Simulation summary

| formula | symmetry | case | experiment | method | remark | result |
|---|---|---|---|---|---|---|
| rhombohedral ordered SnSe<sub>1.5</sub>Te<sub>0.5</sub> | R3m, #160 | - | - | DFT-HSE06 | - | calculated band gap E<sub>g</sub> 0.0 eV |
| tetragonal MnAl | P4/mmm, #123 | uniaxially strained by -2.25% along [001], zero transverse strain | - | DFT-PBEsol | - | net spin moment 1.1 Bohr magnetons per atom |
| Rh2Al2Sn | P-3m1 | on the lattice of Rh2In2Sn | - | DFT-HSE06 | - | B<sub>0</sub> 78 GPa |
| tetragonal CaAu<sub>3</sub>Ga | I4mm, #107 | - | - | MACE-MPA-0 (machine-learned potential) | - | B<sub>0</sub> 69 GPa |
| CaPdSn2 | Cmcm | - | - | DFT-PBEsol | - | DOS near E<sub>F</sub> (about ±0.2 eV) 0.346 states/eV per atom |
| alpha-Ga<sub>2</sub>O<sub>3</sub> | - | ε<sub>biax</sub> = +1.2% in the (10-10) plane | unstrained Ga2O3 (α (corundum), R-3c): smallest direct gap 5.3 eV | GLLB-SC | - | calculated direct band gap 4.905 eV |
| α-La<sub>2</sub>WO<sub>6</sub> | - | ε<sub>biax</sub> = -2.25% in the (001) plane | - | DFT-HSE06 | - | calculated band gap E<sub>g</sub> 4.4 eV |
| orthorhombic TaOBr<sub>3</sub> | Aem2, #39 | - | - | r2SCAN+D3(BJ) | - | reciprocal of the direction-averaged inverse hole effective mass 2.052 m0 |
| tetragonal K<sub>4</sub>WO<sub>5</sub> | I4, #79 | ε<sub>biax</sub> = +2% in the (110) plane | - | Hartree-Fock | doubtful: the cells may differ in a second way, such as a distortion that only some of them made, so their differences needn't come from the stated change | total energy per atom referenced to zero strain -1.890 meV atom⁻¹; mean in-plane normal stress in the tension-positive convention -0.004 GPa |
| Ba3Mg2Cu2As4 | P-3m1 | +1% uniaxial strain along [11-20] | - | DFT-HSE06 | - | a-axis lattice constant 4.427 angstrom; lattice parameter c 16.84 angstrom; theoretical density 5.128 g/cm^3; average nearest-neighbor distance ⟨d<sub>NN</sub>⟩ 2.814 angstrom; smallest first-neighbour distance of magnesium 2.681 angstrom; distance from magnesium to the furthest atom in its first coordination sphere 2.709 angstrom |
| cubic MgAu<sub>2</sub>Ga | Fm-3m, #225 | ε<sub>biax</sub> = +1.6% in the (001) plane | - | DFT-PBEsol | doubtful: the k-mesh, or the interpolation on it, may be too coarse | total energy per atom referenced to zero strain -0.514 meV atom⁻¹; mean in-plane normal stress in the tension-positive convention -0.026 GPa |
| HgCd5S2Te4 | P3m1 | - | - | DFT-HSE06 | - | atomic volume 32 Å3/atom |
| Sc4Te3Se | Cmmm | -1.2% uniaxial strain along [100] | - | DFT-r2SCAN | - | a-axis lattice constant 8.109 angstrom; cell parameter along the b axis 11.62 angstrom; lattice parameter c 4.118 angstrom; theoretical density 5.494 g/cm^3; average nearest-neighbor distance ⟨d<sub>NN</sub>⟩ 2.790 angstrom; smallest first-neighbour distance of scandium 2.671 angstrom |
| Ta2Pd4Cu3 | C2/m | - | - | DFT-PBEsol | - | mean distance d<sub>avg</sub> of the 12 nearest atoms from the Cu site 2.701 angstrom |
| rhombohedral Ag<sub>3</sub>NbS<sub>3</sub>Se | R3m, #160 | - | - | DFT-HSE06 | - | calculated band gap E<sub>g</sub> 2.5 eV |
| Ru3Pt2NiAl2 | P4/mmm | - | - | PET-OMat-S (machine-learned potential) | - | B<sub>0</sub> 218 GPa |